Computed values

| compound | space group | theory | result |
|---|---|---|---|
| K4Br2ClF | Imma | r²SCAN+rVV10 shifted to the HSE06 gap | refractive index along the a axis at 589 nm 1.58; refractive index along the b axis at 589 nm 1.59; refractive index nc at 589 nm 1.59 |
| Tl3ThCl7 | Cm | r²SCAN+rVV10 shifted to the HSE06 gap | refractive index along the b axis at 589 nm 2.00; refractive index at 589 nm in a direction 23° from the a axis 2.02; refractive index n for 589 nm light polarised at 43° to the c axis 2.03 |
| LiNpSe2 | R-3m | r²SCAN shifted to the HSE06 gap | refractive index at 589 nm (E ⊥ c) 3.27; refractive index nc at 589 nm 2.57 |
| PrMoO4 | C2/c | r²SCAN+U shifted to the HSE06 gap | 589 nm index of refraction with vibration direction approximately normal to (100) 2.31; principal refractive index at 589 nm (6° from b) 2.33; refractive index n for 589 nm light polarised at 4° to the c axis 2.42 |
| K2Co(SeO3)2 | C2/m | r²SCAN+U shifted to the HSE06 gap | RI (λ = 589 nm, ⊥ ab plane) 1.70; refractive index at 589 nm in a direction 6° from the a axis 1.87; refractive index n for 589 nm light polarised nearly perpendicular to (010) 1.88 |
| C6H16O4SSn | P-1 | r²SCAN+rVV10 shifted to the HSE06 gap | principal refractive index at 589 nm (30° from b) 1.60; refractive index n for 589 nm light polarised at 28° to the c axis 1.60; refractive index at 589 nm in a direction 25° from the a axis 1.65 |
| BiCu3O2(SeO3)2Cl | Pmmn | r²SCAN+rVV10 shifted to the HSE06 gap | refractive index along the a axis at 589 nm 2.09; refractive index along the b axis at 589 nm 2.08; refractive index nc at 589 nm 2.01 |
| Sr8As5Cl | I-4 | r²SCAN+rVV10 shifted to the HSE06 gap | refractive index at 589 nm (E ⊥ c) 3.26; refractive index nc at 589 nm 3.48 |